Computed values

Ag6P2Sr (P4/mmm, #123) by DFT-r2SCAN -> B0 84 GPa
Rb2HfI5Br (I4mm) by r2SCAN+rVV10 -> Hf NQCC (absolute value) 625 MHz, highest NQR transition frequency for Hf 134 MHz, principal component of the electric field gradient at the bromine site 11.6 ×10²¹ V/m², Br-site field-gradient asymmetry parameter 0.00, Br NQCC (absolute value) 86.4 MHz, highest NQR transition frequency for Br 43.2 MHz
Be5Ir (F-43m, #216) by DFT-r2SCAN -> interband contribution to ε2 at 0.5 eV 25, interband contribution to ε2 at 0.75 eV 36, interband contribution to ε2 at 1 eV 16, interband contribution to ε2 at 1.25 eV 5.1, interband contribution to ε2 at 1.5 eV 4.1, interband contribution to ε2 at 2 eV 1.7
F6IrSr (P-1, #2), iridium-193 Mössbauer spectra by DFT-r2SCAN -> Ir Mössbauer shift δ (w.r.t. Ir metal) -1.56 mm/s